compound	case	method	remark	initial-state contribution to the iodine 3d5/2 chemical shift from iodine bonded to silicon in SiH2I2 vapour [eV]
bare hexagonal La2O3(0001)	I atom (bonded to 3 La of the surface) of reacted SiH2I2 (split into H2ISi (on La and O) and I (on La)), coverage 0.83 per nm²	r²SCAN ΔSCF on r²SCAN+rVV10 geometries	not checked against measurements; other products may be lower	-1.85